{"compound": "SnBe2GeP4 (110)", "space_group": "No. 82", "system": "P-terminated, with BeSn beneath, from the bulk band edges", "method": "HSE06", "EA [eV]": 3.94}
{"compound": "perovskite strontium hafnium sulfide (010)", "system": "SrS-terminated, with S beneath, from the bulk band edges", "method": "r²SCAN", "EA [eV]": 2.62}
{"compound": "Ge4Te3S (010)", "space_group": "No. 13", "system": "Te-terminated, with Ge2S beneath, from the bulk band edges", "method": "HSE06", "EA [eV]": 4.02}
{"compound": "Cu2Ga2Te3Se", "space_group": "C2", "system": "(001) surface, ending in Te over Ga, from the bulk band edges", "method": "HSE06", "EA [eV]": 3.94}
{"compound": "GdOBr", "space_group": "P4/nmm", "system": "(001) surface, ending in Br over Gd, from the bulk band edges", "method": "r²SCAN+rVV10", "EA [eV]": 3.14}
{"compound": "luzonite-type Ga3InP4 (210)", "system": "P-terminated, with InGa beneath, from the bulk band edges", "method": "r²SCAN", "EA [eV]": 3.40}
{"compound": "Sr6CaSn(BO3)6", "space_group": "R-3", "system": "(10-11) surface, ending in O over B, from the bulk band edges", "method": "r²SCAN", "EA [eV]": 1.97}
{"compound": "PdSeO4", "space_group": "C2/c", "system": "(11-1) surface, ending in SeO2 over O, from the bulk band edges", "method": "HSE06", "EA [eV]": 4.89}
{"compound": "K2IrNH3Cl5 (100)", "space_group": "No. 62", "system": "H-terminated, with NH2 (out of NH2Cl), Cl (out of NH2Cl) and IrCl2 beneath, from the bulk band edges", "method": "HSE06", "EA [eV]": 1.85}
{"compound": "strontium yttrium oxide (100)", "space_group": "No. 63", "system": "SrY2O4-terminated, with SrY2O4 beneath, from the bulk band edges", "method": "r²SCAN", "EA [eV]": 1.82}
{"compound": "WPdSrO6 (11-20)", "space_group": "No. 149", "system": "O-terminated, with O beneath, from the bulk band edges", "method": "HSE06", "EA [eV]": 4.79}
{"compound": "melilite-type Be2LiNa2F7 (100)", "system": "F-terminated, with BeF beneath, from the bulk band edges", "method": "HSE06", "EA [eV]": 0.56}
{"compound": "weberite-type NbPr3O7 (001)", "system": "Pr2O3-terminated, with 2 O beneath, from the bulk band edges", "method": "HSE06", "remark": "4f levels left out", "EA [eV]": 0.87}
{"compound": "orthorhombic cordierite Al4Mg2Si5O18 (111)", "system": "terminated by a half-occupied layer of O, with O and Mg beneath, from the bulk band edges", "method": "r²SCAN", "EA [eV]": 2.35}
{"compound": "NiBF5 (100)", "space_group": "No. 15", "system": "F-terminated, with NiBF3 beneath, from the bulk band edges", "method": "HSE06", "EA [eV]": 3.41}
{"compound": "BaSO4", "space_group": "Pnma", "system": "(001) surface, ending in O over O and Ba, from the bulk band edges", "method": "HSE06", "EA [eV]": 0.00}
{"compound": "K2SnN6H12 (10-11)", "space_group": "No. 148", "system": "H-terminated, with NH2 beneath, from the bulk band edges", "method": "r²SCAN", "EA [eV]": 1.67}
{"compound": "Ag3In2P3O12 (010)", "space_group": "No. 15", "system": "terminated by a half-occupied layer of Ag4O4, with 2 O beneath, from the bulk band edges", "method": "HSE06", "EA [eV]": 4.57}
{"compound": "Rb3NpO4(OH)2·H2O (011)", "space_group": "No. 14", "system": "RbO-terminated, with a half-occupied layer of H and H beneath, from the bulk band edges", "method": "HSE06", "EA [eV]": 2.17}
{"compound": "MnInF3", "space_group": "P-1", "system": "(001) surface, ending in In over F, from the bulk band edges", "method": "r²SCAN+U+rVV10", "EA [eV]": 3.01}
{"compound": "CdHgSeS (01-18)", "space_group": "No. 160", "system": "terminated by HgSe (out of CdHgSeS), with CdHgSeS beneath, from the bulk band edges", "method": "HSE06", "EA [eV]": 5.38}
{"compound": "ScYBa3S6 (01-12)", "space_group": "No. 167", "system": "terminated by a half-occupied layer of BaY, with S beneath, from the bulk band edges", "method": "r²SCAN+rVV10", "EA [eV]": 1.36}
{"compound": "Cr3ScMg2S8 (01-12)", "space_group": "No. 166", "system": "terminated by a half-occupied layer of Mg, with S beneath, from the bulk band edges", "method": "r²SCAN", "EA [eV]": 4.26}
{"compound": "Cu3Ba2LiO6 (001)", "space_group": "No. 69", "system": "terminated by a half-occupied layer of Ba, with 2 O beneath, from the bulk band edges", "method": "r²SCAN", "EA [eV]": 1.79}
{"compound": "Bi6MgO16S2 (100)", "space_group": "No. 5", "system": "O-terminated, with O beneath, from the bulk band edges", "method": "HSE06", "EA [eV]": 2.22}
{"compound": "La3SbS6 (010)", "space_group": "No. 36", "system": "Sb-terminated, with 2 S, S and 3 La beneath, from the bulk band edges", "method": "r²SCAN+rVV10", "EA [eV]": 4.03}
{"compound": "lanthanum fluoride molybdate (110)", "space_group": "No. 12", "system": "F-terminated, with O beneath, from the bulk band edges", "method": "HSE06", "EA [eV]": 4.27}
{"compound": "MoBa2O5 (001)", "space_group": "No. 1", "system": "O-terminated, with Ba, O and Ba beneath, from the bulk band edges", "method": "r²SCAN", "EA [eV]": 2.43}
{"compound": "VPbO3Cl (101)", "space_group": "No. 62", "system": "Cl-terminated, with Pb, Cl, O and Pb beneath, from the bulk band edges", "method": "HSE06", "EA [eV]": 4.86}
{"compound": "HgCs3Br5 (001)", "space_group": "No. 62", "system": "Br-terminated, with Cs beneath, from the bulk band edges", "method": "r²SCAN+rVV10", "EA [eV]": 3.32}
{"compound": "V2Fe3Ge2", "space_group": "R3m", "system": "(01-15) surface, ending in V over Fe and Ge, from the bulk band edges", "method": "r²SCAN", "EA [eV]": 3.94}
{"compound": "FeAg2GeSe4 (010)", "space_group": "No. 31", "system": "Ag2Se2-terminated, with FeGeSe beneath, from the bulk band edges", "method": "HSE06", "EA [eV]": 4.39}